First-principles data

crystal; space group; theory; energy spacing of the two uppermost valence bands [eV]
Tl2AgCaCl5; Cmc21; r2SCAN+rVV10; 0.00